Computed values

crystal	space group	system	functional	remark	result
HgCd₂S₂Se	P3m1	+1.6% biaxial strain in the (0001) plane	Stillinger-Weber (force field)	-	volume 26.4 Å³/atom
CoCdPt₂O₄	P2/m	-	r²SCAN	doubtful: the average over energy may be far from the value at the Fermi level itself, and can even change the other way	density of states within about 0.2 eV of the Fermi level 0.520 states/eV per atom
MnFePt3Ni3	P-4m2	+3% biaxial strain in the (001) plane, other dimensions held	MACE-MPA-0 (machine-learned potential)	-	energy relative to the unstrained cell 31.70 meV/atom; mean in-plane stress, positive in tension 11.72 GPa
CdBr₂	-	ultrathin sheet	PBEsol+D3	-	ionization energy 7.09 eV
SnSSe	P-3m1	-	rVV10	-	volume 25.3 Å³/atom
ordered MgS₀.₂₅Te₀.₇₅	P-4m2	-	GGA-PBE	-	mean electron mass 0.21 m_e
tetragonal perovskite TiBaO₃	-	-	AM05	doubtful: it includes the strain energy of another functional's geometry	energy relative to the Pm-3m structure -6.14 meV/atom
MgCdZn2O4	Pmm2	-1% biaxial strain in the (100) plane	r²SCAN	-	calculated smallest direct gap 1.301 eV